Calculated properties

At the DFT (PBEsol) level, the Sr-Rh-Zn-In compound SrRhZnIn (space group R3m, rhombohedral) shows a C13 of 37.75 GPa, a C33 of 64.47 GPa, a C44 of 19.74 GPa, a polycrystalline Poisson's ratio ν (Hill average) of 0.338, an isotropic aggregate VP of 3.590 km/s and a transverse sound velocity vt of the polycrystalline aggregate of 1.776 km/s.
According to DFT (PBEsol), Al substituting for Ga (14-fold site) in MnCo4Ga3 (space group R-3m) (1 in 12) has a substitutional energy of -0.48 eV.